First-principles data

formula & symmetry & system & theory & remark & result & experiment \\
\hline
Zr$_3$Ni$_6$Al$_2$(0001) & P-6m2 & non-spin-polarized & r2SCAN meta-GGA & - & γ$_{surf}$ 1.9 J/m^2 & - \\
LaCo$_2$Al$_9$ & P6/mmm & - & r2SCAN meta-GGA & - & formation energy -0.4 eV per atom & - \\
quadruple perovskite CeCu3Mn4O12 & - & - & r2SCAN meta-GGA & - & incompressibility 206 GPa & - \\
Li$_5$Mo$_7$Si$_4$N$_{18}$ & P3m1 & - & DFT (PBEsol) & - & cell volume per atom 10 Å^3/atom & - \\
Gd$_{25}$Mo$_3$O$_{48}$ & R-3 & - & r2SCAN meta-GGA & the magnetic order is undecided & magnetic moment per atom 2.3 μB per atom & - \\
ZrCl$_2$ & P-1 & - & r2SCAN+rVV10 & - & formation energy -2.0 eV per atom & ZrCl2 (phase not stated): formation enthalpy -1.734 eV/atom (298.15 K) \\
Rh$_2$TiSn & P4/mmm & - & r2SCAN meta-GGA & - & cell volume per atom 16 Å^3/atom & - \\
Sc$_6$TeO$_{12}$ & R-3 & - & r2SCAN meta-GGA & - & magnetic moment per atom 0.0 μB per atom & - \\
Ti$_3$O(20-21) & P6/mmm & - & r2SCAN meta-GGA & - & work function Φ 3.4 eV & - \\
Li$_8$CdSn$_4$Te$_3$S$_{10}$ & C2 & - & HSE06 hybrid DFT & - & theoretical minimum direct band gap 2.84 eV; theoretical E$_g$ (with SOC) 2.74 eV & - \\
LiGaMo$_4$O$_8$ & F-43m & - & r2SCAN+U & - & formation energy -2.0 eV per atom & - \\
Re$_3$Ir$_4$(0001) & P6$_3$/m & - & r2SCAN meta-GGA & - & work function Φ 5.4 eV & - \\
Pd5Hg & C2/m & - & DFT-LDA & - & cell volume per atom 15 Å^3/atom & - \\
RaYPd$_4$Ge$_2$Si$_2$ & P4/mmm & - & r2SCAN meta-GGA & - & cell volume per atom 20 Å^3/atom & - \\
PtGa(0 1 3) & Pnma & - & r2SCAN meta-GGA & - & γ$_{surf}$ 1.3 J/m^2 & - \\
Cu2Sb-type MnFeAs(0 0 1) & - & slab: large & BEEF-vdW, on RPBE's structures & - & adsorption energy ΔE$_{ads}$ of CO calculated with the BEEF-vdW functional -0.93 eV & - \\
Zr2CuZn2Al & C2/m & - & r2SCAN meta-GGA & - & maximum local magnetic moment 0.65 Bohr magnetons; J$_s$ 0.25 T; Fermi-level spin polarization magnitude 3 %; energy change from FM to the most stable non-FM ordering 33 meV per magnetic atom & - \\
Ac3InN & Pm-3m & (110) surface & r2SCAN meta-GGA & - & work function Φ 2.4 eV & - \\
Mg$_2$NiO$_3$ & Immm & - & HSE06 hybrid DFT & - & theoretical bandgap 5.3 eV & - \\
Ba$_4$Nb$_2$O$_9$ & P6$_3$/m & - & r2SCAN meta-GGA & - & magnetic moment per atom 0.0 μB per atom & - \\
La$_2$SnTe$_2$ & P4/nmm & - & r2SCAN meta-GGA & - & crystal density 6.37 g/cc; crystal binding energy relative to isolated atoms 4.65 eV per atom; total DOS at the Fermi energy 0.379 per eV per atom & - \\
BaGe$_3$SiO$_9$ & P3 & - & HSE06 hybrid DFT & - & magnetic moment per atom 0.0 μB per atom & - \\
KSc$_3$S$_5$ & C2/m & - & r2SCAN+rVV10 & - & incompressibility 49 GPa & - \\
Sr$_3$SiO$_5$(1 0 0) & P4/ncc & - & r2SCAN meta-GGA & - & non-dissociative H$_2$ adsorption energy with the r2SCAN functional -0.14 eV & - \\
La$_2$GeO$_4$S & Pbcm & - & HSE06 hybrid DFT & - & formation energy -2.8 eV per atom & - \\
GaSbSiSe$_2$ & P6$_3$mc & - & r2SCAN+rVV10 & - & incompressibility 37 GPa & - \\
Cd$_4$Te$_3$Se(1 0 0) & Pmm2 & - & r2SCAN+rVV10 & - & γ$_{surf}$ 0.4 J/m^2 & - \\
LaY$_6$MoSi$_8$O$_{28}$ & P1 & - & HSE06 hybrid DFT & - & theoretical bandgap 4.1 eV & - \\
1T-HfTe$_2$ & - & - & r2SCAN+D4 & - & formation energy -1.0 eV per atom & - \\
ZnAlAsS & R3m & Hf-on-Al substitution & the study of a defect in HSE06 (with r2SCAN's lattice and size correction) & - & deepest defect level from the nearest band edge (HSE06) 0.24 eV; ionisation energy of the Hf donor (E$_{CBM}$ − E$_D$) from HSE06 0.24 eV & - \\
Li$_4$Mg$_2$GeSi$_3$Te$_4$S$_8$ & P1 & - & r2SCANh & - & formation energy -1.0 eV per atom & - \\
ReAs2 & P63/mmc & - & r2SCAN meta-GGA & - & crystal density 10.51 g/cc; energy relative to the most stable decomposition products 172 meV/atom; crystal binding energy relative to isolated atoms 4.36 eV per atom; total DOS at the Fermi energy 0.73 per eV per atom & - \\